vdW-DF run on Cs2CrFeCl6 (C2/m) finished: net magnetic moment μ = 0.72 μB per atom
DFT (PBE) run on TiCo2InN (P4/mmm) finished: net magnetic moment μ = 0.50 μB per atom
DFT-LDA run on ferrite (Fe) finished: net magnetic moment μ = 2.18 μB per atom; vs measured: saturation moment per atom 2.22 μB (ground state)
r2SCAN meta-GGA run on rutile CrO2 (P4_2/mnm) finished: net magnetic moment μ = 0.67 μB per atom; vs measured: saturation moment per atom 0.667 μB (0 K)
r2SCAN meta-GGA run on FeCoPd2 (Pmmm) finished: net magnetic moment μ = 1.49 μB per atom
r²SCAN+rVV10 run on Tl2VCS (P-6m2) (remark: doubtful) finished: net magnetic moment μ = 0.20 μB per atom
DFT (PBE) run on EuSrO2 (P4/mmm), (110)-oriented surface, film 10.3 angstroms in thickness finished: net magnetic moment μ = 1.74 μB per atom
r2SCAN meta-GGA run on CuAu-type NiPt, (110)-oriented surface, film 9.5 angstroms in thickness finished: net magnetic moment μ = 0.64 μB per atom